First-principles data

GW (G₀W₀@PBE) run on α-ZrNBr, at the lattice parameters of ZrNI finished: computed lowest direct band-gap energy E_dir = 2.907 eV
r²SCAN+D3(BJ) run on wurtzite GaSb, +3.38% [1-100]/[11-20] shear strain finished: lowest optical-branch frequency at the BZ center (negative for an imaginary mode) = 39.75 cm⁻¹
PET-OMAD-S (machine-learned potential) run on ordered MoS0.5Te1.5 in P3m1, #156, P3m1 atomic arrangement with 14% mixed pairs (remark: doubtful: it includes the strain energy of another functional's geometry) finished: energy measured from that of the P3m1 ordering with an unlike-pair fraction of 22% = 0.842 meV per atom
PET-MAD-S 1.6 (machine-learned potential) run on Li3GeC2 in Imm2 finished: E_form = 0.27 eV per atom
DFT (PBE) run on ordered Hg0.5Mg0.5CO3 in R-3, #148 finished: E_form = -1.52 eV per atom
PET-MAD-S 1.6+D3(BJ) (machine-learned potential) run on GeSi3C3Sn in Cm, #8, +2% uniaxial strain parallel to [100] finished: strain-induced change in total energy = 4.236 meV per atom, σ_uniaxial (tensile > 0) = 4.957 GPa
DFT (PBE) run on ordered GeS0.25Se0.25Te0.5 in Pmm2, #25 finished: E_form = -0.11 eV per atom
DFT (PBE) run on KSrHfBiO6 in F-43m, #216 finished: V/N = 14.6 Å³/atom
DFT-LDA run on In2GaP3 in P3m1, #156 finished: electron effective mass m* = 0.07 m_e
DFT (PBE) run on YFeO3 in R3c finished: unit-cell parameter a = 5.455 angstrom, unit-cell parameter c = 13.91 angstrom, theoretical density = 5.358 g/cc, mean nearest-neighbor separation = 2.013 angstrom; vs measured: YFeO3 (perovskite, Pnma): density = 5.667 g/cm³ (from unit-cell volume)
optB86b-vdW run on beta-Ti (remark: doubtful: the cell is unstable against strain in DFT) finished: stiffness matrix element C11 = 99.75 GPa, stiffness matrix element C12 = 118.5 GPa, stiffness matrix element C44 = 38.29 GPa
rev-vdW-DF2 run on WSnS3Se in P3m1 finished: E_form = -0.42 eV per atom